We ran harmonic transition-state theory on RPBE//rev-vdW-DF2 on the reaction Al(CH3CH(CH2)CH3)2(CH3CH(CH3)O)* → Al(CH3CH(CH2)CH3)(CH3CH(CH3)O)* + CH3CH(CH2)CH3* on Al-terminated Al3Ti(110) (remark: no saddle, as the path falls straight to the products) and found that its log10 kf(200 °C) in s⁻¹ is 10.2, its log10 kf(300 °C) in s⁻¹ is 10.5, its log10 kf(400 °C) in s⁻¹ is 10.7, its log10 of the reverse rate constant in s⁻¹ at 300 °C, per site at unit coverages is 6.5 and its log10 of the reactive sticking probability at 300 °C is -6.1.